DFT results

V2Mo (P-3m1) was studied in DFT (r2SCAN), where its ρ_calc equals 7.821 g/cm^3, its mean nearest-neighbour distance equals 2.582 Å, its lattice constant a equals 4.220 Å, its lattice constant c equals 2.724 Å and its average distance from the Mo site to its 8 nearest neighbors equals 2.618 Å.
Within DFT (PBEsol), Ba2PtAgN (P4/mmm) is found to have a ρλ figure of merit for basal-plane transport of 27.60 10⁻¹⁶ Ω m², a ρ0λ along c of 14.68 10⁻¹⁶ Ω m², a Poisson's ratio from the Hill-averaged bulk and shear moduli of 0.293, a polycrystalline longitudinal sound velocity of 3.622 km s⁻¹, an isotropic aggregate VS of 1.961 km s⁻¹ and an elastic-constant Debye temperature TD of 223.3 K.
Y3BiSe4F4 (P3m1) was studied in r2SCAN+rVV10+SOC, where its formation energy per atom equals -2.76 eV per atom.
Within EV93, P4Se3 (R-3m, rhombohedral) is found to have a near-Fermi-level density of states (DOS, window half-width ≈ 0.2 eV) of 0.089 states/eV per atom.
Within DFT (PBEsol), Hg3SSe2 (I-4m2, tetragonal) is found to have a lowest ω_opt(Γ) (< 0 if imaginary) of 19.70 1/cm.
GaLiO6Sn2 (R3, rhombohedral) was studied in DFT (r2SCAN), where its directionally averaged hole effective mass (harmonic mean) equals 1.906 m₀.
Within r2SCAN+D3(BJ), Al2Ga3N3O3 (Pmm2, orthorhombic) is found to have a formation energy per atom of -1.65 eV per atom.
In the lab, AsGa (F-43m) shows a Young's modulus of 118 GPa. In the lab, AsGa (phase not stated) shows a shear modulus of 46.6 GPa (isotropic average). Within DFT (r2SCAN), AsGa (P6_3/mmc, hexagonal) is found to have a near-Fermi-level density of states (DOS, window half-width ≈ 0.2 eV) of 0.400 states/eV per atom, a polycrystalline shear modulus in the Voigt-Reuss-Hill approximation of 26.41 GPa, a VRH Young's modulus of 71.34 GPa, an elastic constant C11 of 103.2 GPa, an elastic constant C12 of 58.81 GPa and an elastic constant C13 of 69.11 GPa.
Within DFT (PBEsol), CuRu2W (Pmmm, orthorhombic) is found to have a near-Fermi-level density of states (DOS, window half-width ≈ 0.2 eV) of 0.546 states/eV per atom, a mean Fermi velocity ⟨vF⟩ of 3.590 10⁵ m/s, a polycrystalline shear modulus in the Voigt-Reuss-Hill approximation of 108.8 GPa, a VRH Young's modulus of 290.1 GPa, a direction-averaged Drude plasma frequency of 4.080 eV and a Drude plasma frequency for light polarized in the basal plane of 4.559 eV.
Si5Sn3 (P-43m, cubic) was studied in SCAN, where its computed bandgap energy equals 0.74 eV.
Cu3ZnAl2 (P4/mmm) was studied in DFT (LDA), where its near-Fermi-level density of states (DOS, window half-width ≈ 0.2 eV) equals 0.206 states/eV per atom.
Within DFT (PBEsol), Rb6Cl2IBr3 (C2) is found to have a polycrystalline longitudinal sound velocity of 2.643 km s⁻¹, an isotropic aggregate VS of 1.451 km s⁻¹ and an elastic-constant Debye temperature TD of 141.1 K.
Within PET-OMat-S (machine-learned potential), Au3InSc4 (R-3m, rhombohedral) (1.5 GPa) is found to have a cell volume per atom of 20.1 A^3/atom.
Within DFT (PBEsol), Heusler NbCo2Al (Fm-3m) (+1.6% biaxial strain in the (001) plane) is found to have a lowest ω_opt(Γ) (< 0 if imaginary) of 200.8 1/cm.
Within hybrid DFT (HSE06), CuAuCdGeS3Te (P1) is found to have a lattice constant a of 5.777 Å, a b lattice parameter of 5.801 Å, a lattice constant c of 6.846 Å, a ρ_calc of 5.944 g/cm^3, a mean nearest-neighbour distance of 2.364 Å and a shortest Cu–X distance (X in the first shell) of 2.310 Å.
AlSc2Zr (P4/mmm, tetragonal) (constrained to the MgSc2Zr lattice) was studied in HSE12s+SOC, where its computed bandgap energy equals 0.00 eV.
Within LDA (VWN), Co3PtN (Pm-3m) is found to have a computed bandgap energy of 0.00 eV.
Mg4Pt3AuAlGa (P1) was studied in PET-OMat-S (machine-learned potential), where its polycrystalline shear modulus in the Voigt-Reuss-Hill approximation equals 33.52 GPa, its VRH Young's modulus equals 89.66 GPa, its largest normal-mode wavenumber at the simulation cell's Brillouin-zone center equals 388.8 1/cm, its formation energy referenced to the C2 phases of Mg4Pt3AuGa2 and Mg4Pt3AuAl2 equals -0.871 meV per atom, its Poisson's ratio from the Hill-averaged bulk and shear moduli equals 0.338 and its polycrystalline longitudinal sound velocity equals 3.910 km s⁻¹.
Within DFT (LDA), Cu2GaSe4Tl (I-4, tetragonal) is found to have a polycrystalline shear modulus in the Voigt-Reuss-Hill approximation of 25.57 GPa, a VRH Young's modulus of 68.45 GPa, a largest normal-mode wavenumber at the simulation cell's Brillouin-zone center of 240.1 1/cm, a Poisson's ratio from the Hill-averaged bulk and shear moduli of 0.339, a polycrystalline longitudinal sound velocity of 3.984 km s⁻¹ and an isotropic aggregate VS of 1.968 km s⁻¹.
Within r2SCAN+D3(BJ), Nb2SSeTi2 (Imma, orthorhombic) (strained +3.38% in shear between [010] and [001]) is found to have a mean nearest-neighbour distance of 2.559 Å, a shortest Nb–X distance (X in the first shell) of 2.577 Å and a maximum first-shell Nb–neighbour separation r_max of 3.326 Å.
Within hybrid DFT (HSE06), Cs2PdSe2 (Immm, orthorhombic) is found to have a computed bandgap energy of 1.90 eV.
Within SevenNet-0 (machine-learned potential), Ag2Cu3Sr (P6/mmm, hexagonal) is found to have a polycrystalline shear modulus in the Voigt-Reuss-Hill approximation of 25.57 GPa, a VRH Young's modulus of 68.51 GPa, an elastic constant C11 of 94.94 GPa, an elastic constant C12 of 48.64 GPa, an elastic constant C13 of 56.94 GPa and an elastic constant C33 of 142.0 GPa.
In experiments on InN (F-43m), the band gap is 0.61 eV (zincblende, direct). Within hybrid DFT (HSE06), InN (F-43m, cubic) is found to have a computed bandgap energy of 0.49 eV.
AlN3Y2 (Immm, orthorhombic) ((010)-plane biaxial strain: +0.8%) was studied in DFT (PBEsol), where its lowest ω_opt(Γ) (< 0 if imaginary) equals -273.7 1/cm.